{"formula": "FeRu", "sg": "P4/mmm", "case": "(110) surface, 7.3 Å slab", "xc": "RPBE", "remark": "doubtful", "density of states within about 0.2 eV of the Fermi level [states/eV per atom]": 1.581}